Calculated properties

At the r2SCAN+U level, Ba2MnO3 in C2/c shows a shear modulus G of 35.9 GPa, a modulus of elasticity of 93.0 GPa, a Poisson's ratio of 0.29, a mass per unit volume of 5.86 g/cm^3, a bulk modulus under hydrostatic loading of 71.6 GPa and a universal anisotropy index (5G_V/GR + KV/KR − 6) of 0.48.